Simulation summary

compound & space group & functional & result \\
\hline
monoclinic Ag3GeCl2F6 & C2/m & r²SCAN & field gradient Vzz (Ge) -2.46 ×10²¹ V/m²; field gradient's asymmetry (Ge) 0.58; quadrupole coupling size (Ge) 11.6 MHz; highest NQR line (Ge) 1.89 MHz; field gradient Vzz (Cl) 13.7 ×10²¹ V/m²; field gradient's asymmetry (Cl) 0.29 \\
trigonal K2SeF6 & P-3m1 & r²SCAN & field gradient Vzz (K) -0.29 ×10²¹ V/m²; field gradient's asymmetry (K) 0.00; quadrupole coupling size (K) 0.421 MHz; highest NQR line (K) 0.211 MHz; field gradient Vzz (Se) 0.069 ×10²¹ V/m²; field gradient's asymmetry (Se) 0.00 \\
tetragonal NiZnSn & P4/nmm & r²SCAN & field gradient Vzz (Ni) 0.62 ×10²¹ V/m²; field gradient's asymmetry (Ni) 0.02; quadrupole coupling size (Ni) 2.44 MHz; highest NQR line (Ni) 1.22 MHz; field gradient Vzz (Zn) -1.32 ×10²¹ V/m²; field gradient's asymmetry (Zn) 0.02 \\
C32H16Cl2N8Sn & P-1 & r2SCAN+rVV10 & field gradient Vzz (Sn) 14.2 ×10²¹ V/m²; field gradient's asymmetry (Sn) 0.13; field gradient Vzz (Cl) 12.7 ×10²¹ V/m²; field gradient's asymmetry (Cl) 0.06; quadrupole coupling size (Cl) 25.2 MHz; highest NQR line (Cl) 12.6 MHz \\
orthorhombic CoRh3 & Imm2 & r²SCAN & field gradient Vzz (Co) -0.99 ×10²¹ V/m²; field gradient's asymmetry (Co) 0.56; quadrupole coupling size (Co) 10.1 MHz; highest NQR line (Co) 2.08 MHz \\
monoclinic RbAu2Pb2 & C2/m & r²SCAN & field gradient Vzz (Rb) -5.02 ×10²¹ V/m²; field gradient's asymmetry (Rb) 0.41; quadrupole coupling size (Rb) 16.2 MHz; highest NQR line (Rb) 8.33 MHz; field gradient Vzz (Pb) 21.4 ×10²¹ V/m²; field gradient's asymmetry (Pb) 0.83 \\
orthorhombic Y2InCl7 & Pnma & r2SCAN+rVV10 & field gradient Vzz (In) 2.08 ×10²¹ V/m²; field gradient's asymmetry (In) 0.32; quadrupole coupling size (In) 38.9 MHz; highest NQR line (In) 6.43 MHz \\
monoclinic CdIn2Cl2F2 & C2/m & r2SCAN+rVV10 & field gradient Vzz (Cl) -4.41 ×10²¹ V/m²; field gradient's asymmetry (Cl) 0.82; quadrupole coupling size (Cl) 8.72 MHz; highest NQR line (Cl) 4.82 MHz; field gradient Vzz (F) 1.59 ×10²¹ V/m²; field gradient's asymmetry (F) 0.86 \\